First-principles data

- [Zn(HO2)(OH)(H2O)3]⁰(aq), trigonal bipyramidal, singlet, ligand bound by 1 O, protonated at O; ligand, in any protonation state: peroxide: B3LYP-D4/C-PCM with 12 explicit outer waters Zn–O(ligand) distance (mean) 2.004 Å, mean Zn–O(hydroxo) distance 1.968 Å, mean Zn–O(aqua) distance 2.153 Å, H-bond count with outer waters (solute as donor) 5, hydrogen-bond number NHB (donor: outer waters, acceptor: solute) 5
- α-cristobalite SiO2(101) slab terminated by 4.9 single Si–OH groups per nm² of surface, etch step (*CH2)SiF2(CH3) + H2O(g) → *CH3 + SiF2(CH3)(OH)(g) (H2O breaking the last Si-C back bond), simulation cell of 1.63 nm²: HSE06-D3(BJ)//r2SCAN+rVV10 with a CCSD(T) cluster correction (remark: not checked against measurements) adsorption energy of the pre-reaction complex (negative if exothermic) -0.70 eV, overall reaction energy (isolated reactants to isolated products) -0.66 eV, reaction energy from separated reactants to adsorbed products -1.10 eV, desorption energy E_des of the volatile product 0.44 eV
- NiCl2(10-14), reaction Ni* + Cl* + CH3COOH(g) → Ni(CH3COO)* + HCl(g) at a top Ni atom (originally bonded to 5 Cl), 1.44 nm² cell: HSE06-D3(BJ)//r2SCAN+rVV10 (remark: not checked against measurements) energy change on ligand uptake 0.38 eV
- monoclinic HfO2 [P21/c], Co on Hf's site, charge +2, spin 3/2, about C1 symmetry, nucleus: O with 3 Hf at 2.13 to 2.20 Å, 2.9 Å from the atom with the most spin: HSE06 (remark: a lower, rearranged state exists; the ground state is unsure) l = 1 component of the spin population in the atom's PAW sphere 0.637 electrons
- amorphous 3:1:1 indium-gallium-zinc oxide, Ga atom (bonded to 5 O at 1.83 to 2.27 Å), melt-quench model no. 1, without defects: r2SCAN with semicore states (remark: such values missed their lab check; a learned potential made the glass) ⁷¹Ga quadrupolar coupling constant C_Q 25.6 MHz
- gas-phase reaction Sn(NEtMe)2 → Sn(NHMe)(NEtMe) + C2H4: ωB97M-V//PBE0-D3(BJ) (remark: not checked against measurements) enthalpy of reaction at 298 K 70.2 kJ/mol, Gibbs free energy of reaction at 298 K and 1 bar 17 kJ/mol, Gibbs free energy of reaction at 500 K and 1 bar -20 kJ/mol, Gibbs free energy of reaction at 700 K and 1 bar -57 kJ/mol
- amorphous In-Ga-Zn oxide (In:Ga:Zn = 4:2:3), In atom (bonded to 5 O; to 6 O without the defect; 2.13 Å from the defect) at an O vacancy holding one H (charge -1; as H on metal; the missing O was bonded to 1 In, 1 Ga and 2 Zn; nearest metals In at 1.4 Å, In at 2.1 Å, In at 2.1 Å, Zn at 3.0 Å and Ga at 3.4 Å): HSE06 on r2SCAN geometries (remark: such values missed their lab check, which had only other elements; a learned potential made the glass; metals trap two of the electrons, and in HSE06 such forms are almost never as stable as charge +1; the sign means little, as η is near 1) ¹¹⁵In NMR quadrupolar coupling parameter C_Q 267 MHz
- charge-compensated La/Ga co-doped polar orthorhombic ZrO2 (Pca2_1) with La on 6.25% and Ga on 6.25% of cation sites and vacancies on 3.12% of O sites, stress-free, Zr28La2Ga2O62 SQS supercell, one configuration: r2SCAN+rVV10 (remark: the polar phase is strongly distorted) ECN(O) 3.2, average length of bonds to O 2.128 Å
- pristine W(110), reaction Hf(OtBu)4 → Hf(OtBu)3* + OtBu* (Hf(OtBu)4 = tetrakis(tert-butoxo)hafnium) at a full inhibitor layer of butanal (bound by butanal → C4H7O* + ½ H2; 4.0 per nm²), less one molecule per cell,, lateral cell area 1.48 nm², under 10 Pa of gas: transition-state theory on optB88-vdW//r2SCAN+rVV10 (remark: not checked against measurements; from a constrained structure, not a true saddle; with estimated vibrations) log10 of the forward rate constant from the adsorbed state (s⁻¹) at 250 °C -20.1
- hydroxylated α-Al2O3(0001) slab bearing 15.3 bridging OH per square nanometer of surface, band of the symmetric Si-C stretch of CH3 bonded to Si (one mode per cell) at the reacting site after the step O-H* + SiMe3(NMe2) → O-SiMe3* + HNMe2, in-plane cell area of 1.4 nm²: r2SCAN+rVV10 (remark: the product may have lower forms) average length of the stretching bonds 1.883 Å, axial component of the bond's Cartesian interatomic force constant 13.8 eV/Å², proportion of the band due to the named motion 40 %
- titanium monosilicide (201) surface [Pnma, No. 62], outer planes as cut: TiSi/Si/Si/TiSi at depths of 0.0/0.6/0.9/1.5 Å, axes: 6.5 × 3.6 × 5.0 Å: RPBE//rev-vdW-DF2 (remark: not checked against measurements) γ_surf (at mid-range chemical potentials) 2.36 J m⁻²
- MoO2Cl* dissociation to MoOCl* + O* on O/Mo(110) with an initial coverage of 8.0 O atoms/nm², in-plane cell area 1.12 nm²: rev-vdW-DF2 (remark: this method missed its lab check on clean surfaces' barriers; the layer rearranges into a higher form than its reference, and a lower one may exist; the barrier may be too high, as the path starts above the reactants' lowest state; the saddle has no imaginary mode on a rigid slab) forward activation barrier from the adsorbed reactant 0.61 eV
- nickel disilicide (021) surface, fluorite structure, unreconstructed, terrace ending in a whole Si-Ni-Si layer, vicinal to (111), second lowest-energy edge termination in PBEsol at midway chemical potentials, whose least coordinated atom is Ni with 4 neighbours, with 1 fewer Si atom per period than the crystal and its terraces would have: PBEsol (remark: not checked against measurements) γ_surf (chemical potentials midway between the pure elements' limits) 1.56 J m⁻²
- one W atom on free-standing monolayer 1H-WSe2 with a vacancy of one W and three of its Se neighbours (cut from the upper face): RPBE on r2SCAN+rVV10 geometries (remark: not checked against measurements; a trap on the path costs more to leave; from below, a trap on the path costs more to leave; leaving the opening costs more) Eb(top→bottom) through the sheet, referenced to the landing site 0.75 eV, penetration barrier from below, relative to the landing site 0.07 eV
- CH3CH2OH adsorbed on Ni(111): optB88-vdW//rev-vdW-DF2 (remark: the same calculation in rev-vdW-DF2 missed its lab check on binding energies) adsorption free energy in the harmonic approximation at 200 °C and 10 Pa 0.47 eV, adsorption free energy in the harmonic approximation at 300 °C and 10 Pa 0.71 eV, adsorption free energy in the harmonic approximation at 400 °C and 10 Pa 0.95 eV
- the gas-phase dissociative electron attachment e⁻ + CF3OCHF2 → CHF2OCF2 + F⁻, parent molecule: difluoromethyl trifluoromethyl ether: PBE0-D3(BJ)//ωB97X-D3(BJ) (remark: not checked against measurements) thermodynamic threshold energy at 0 K 2.05 eV
- (Gd, Ta)-codoped t-ZrO2 (P42/nmc) with dopants on 6.25% and 6.25% of cation sites, respectively, stress-free, Zr28Gd2Ta2O64 SQS supercell, one configuration: r2SCAN (remark: not checked against measurements) pseudocubic short-axis length 5.107 Å, intermediate edge length of the pseudocubic cell 5.115 Å, max(apc, bpc, cpc) 5.245 Å
- bare Co(0001) surface, surface Co atom (bonded to H and 9 Co, and to P of the adsorbate; 0.1 Å above the adsorbate-free surface's top heavy atom; one of 2 alike) beside reacted PH3 (split into PH2 (on Co) and H (on Co)), adsorbed at a surface density of 1.19 × 10¹⁴ per cm²: r2SCAN+rVV10 (remark: other products may be lower) Co–H bond length 1.65 Å, smallest bond length d(Co–Co) 2.42 Å, maximum Co–Co bond length 2.59 Å, surface–adsorbate Co–P bond length 2.18 Å
- an isolated pair of neutral Ne and P atoms, lowest electronic state found, classical scattering by the repulsive part of the potential, by centre-of-mass energy: scalar-relativistic CCSD(T) (remark: not checked against measurements) σMT(E = 100 eV) 2.21 Å², σMT(E = 300 eV) 1.29 Å², σMT(E = 1000 eV) 0.547 Å², σMT(E = 3000 eV) 0.217 Å²
- gas-phase reaction CH2C(OH)CHCO → CH2CCCO + H2O: PBE0-D3(BJ) abs(ν_imag) at the TS 1195 cm⁻¹, breaking C-H bond distance at the TS 1.564 Å, breaking C-O bond distance at the TS 1.537 Å, r(O···H) of the newly forming bond in the transition structure 1.12 Å
- gas-phase reaction MoO2F2 + NH3 → MoO2F(NH2) + HF: r2SCAN-D4//PBE0-D3(BJ) (remark: not checked against measurements; the saddle lies below the separated products; the barrier from the reactants' complex may be much higher) single-step enthalpy of the transition state relative to separated reactants at 298 K 37.1 kJ/mol
- the aqueous equilibrium [TaO(OH)3(H2O)2] + HNO2 ⇌ [Ta(NO2)(OH)4(H2O)] + H2O, ligand, in any protonation state: nitrite: r2SCAN-D4/SMD//B3LYP-D4 with 12 explicit outer waters (remark: not checked against measurements, and ωB97M-V/SMD's mean absolute error on binding constants is 1.8 log units) log_10 K (25 °C) 3.2
- amorphous TiO2 with 4.1 OH/nm², H2O adsorbed on a full inhibitor layer of butanethiol (bound by BuSH + OH* → C4H9S* + H2O; 2.7 per nm²), lateral cell area 1.46 nm², under 10 Pa of gas: transition-state theory on rev-vdW-DF2//r2SCAN+rVV10 (remark: r2SCAN+rVV10 missed its lab check on layers' densities and losses; one patch of a glass that a learned potential made) base-10 logarithm of the equilibrium fractional coverage of the intact adsorbate at 250 °C, without reactions -4.9
- surface Si vacancy on Ni/Si-terminated NiSi(010) (MnP structure), unreconstructed surface: RPBE (remark: the same calculation in r2SCAN missed its lab check on pure metals' adatoms; its lowest form is 2 × Si vacancy plus Si on Ni's site plus Ni adatom; a lower form of the defect may exist; this ideal face wouldn't be stable in equilibrium) migration energy barrier in the [100] direction 0.78 eV, activation energy for diffusion along [100] (formation + migration), stoichiometric crystal at 300 °C 1.32 eV, energy of the saddle point for diffusion in the [100] direction with respect to the unreconstructed defect 0.49 eV, hopping barrier across [100] 1.00 eV, Q⊥ (E_f + Em) for diffusion perpendicular to [100], stoichiometric crystal at 300 °C 1.54 eV, height of the saddle point above the unreconstructed defect for motion across [100] 0.71 eV
- rhodium [Fm-3m, No. 225], Mg solute–vacancy exchange jump into a neighboring Rh site, jump vector (0, 0.5, 0.5) in fractional coordinates, jump length 2.69 Å: PBEsol + a wind-force scattering model (remark: the same calculation in r2SCAN missed its lab check; its sign is often wrong in transition metals) wind effective valence times resistivity, K, with the current parallel to the atomic jump (negative sign for a wind force along the electron flow) 27 μΩ·cm
- an O vacancy near the interface of amorphous Al2O3 on amorphous InGaZn4O7, 0.2 Å into the amorphous InGaZn4O7 from interface 2, at a site bonded to 1 Al + 1 In + 1 Zn: HSE06 (remark: one site in one model) net magnetic moment (spin only) in charge state 0 0.00 μB, shortest distance between neighboring atoms across the vacancy, Zn-In, charge state 0 2.60 Å
- CHCHCHCC + O → CCHCHCC + OH reaction with all species adsorbed on Ru(10-11): optB88-vdW//rev-vdW-DF2 (remark: the same calculation in rev-vdW-DF2 missed its lab check) activation energy Ea (reference: reactants adsorbed separately) 1.22 eV
- aqueous cleavage of the In-O bond of In(OH)2(H2O)-OZn(OH)(H2O)2 (a cluster model of an oxide of In, Ga, Zn or Sn, such as IGZO or ITO) by HF, extra explicit waters: 3, etchant: 1 M, path: new group binds to the metal first: ωB97M-V/SMD//B3LYP-D4 (remark: this method missed its lab check; includes the metal's uptake of water; the metal may hold too few waters; forms with a further bridge, which can be much lower, were left out) electronic energy of the entrance-channel complex relative to the separated-reactant asymptote -112.4 kJ/mol, electronic energy of the first saddle point (In–F bond formation) measured from the separated reactants -70.6 kJ/mol, Eel(INT1, bond intact, new non-water group on the metal) − Eel(separated reactants) -114.0 kJ/mol, ΔE_elec of transition state TS2 (2-fold H transfer) vs. separated reactants -64.7 kJ/mol, IM2 electronic energy vs. isolated reactants (non-water ligand added to metal, target bond unbroken) -83.1 kJ/mol, ΔE(TS3, In–O cleavage) relative to isolated reactants -70.8 kJ/mol
- gas-phase reaction SnCl3 → SnCl2 + Cl: a collision-limit estimate on r2SCAN-D4//PBE0-D3(BJ) (remark: not checked against measurements) log10 k∞ (s⁻¹), upper bound, 200 °C -5.7, log10 k∞ (s⁻¹), upper bound, 300 °C -1.8, log10 k∞ (s⁻¹), upper bound, 400 °C 0.9
- amorphous In-Zn oxide (In:Zn = 5:1), H atom (neighbours Zn at 1.85 Å (which has 4 O); nearest O at 2.18 and 2.38 Å) with the most spin in its sphere at interstitial H (charge 0; as H on metal; nearest metals Zn at 1.9 Å, Zn at 2.8 Å, Zn at 3.0 Å, In at 3.0 Å and In at 3.1 Å): LAK on r2SCAN geometries (remark: a learned potential made the glass; this form is never the stable one in HSE06) s-orbital spin population in the atom's PAW sphere 0.292 electrons
- NbI5 adsorbed on Si-terminated NbSi2(10-12): RPBE//rev-vdW-DF2 (remark: the same calculation in rev-vdW-DF2 missed its lab check on binding energies; some starts fell apart, so it may be short-lived) adsorption free energy in the harmonic approximation at 200 °C and 10 Pa -0.07 eV, adsorption free energy in the harmonic approximation at 300 °C and 10 Pa 0.22 eV, adsorption free energy in the harmonic approximation at 400 °C and 10 Pa 0.51 eV
- reaction Rh(Me-amd)* → Rh* + Me-amd* on Si-terminated MnP-type RhSi(011) (axes b < a < c), Me-amd: N,N'-dimethylacetamidinate: rev-vdW-DF2 (remark: this method missed its lab check) forward activation barrier from the adsorbed reactant 0.69 eV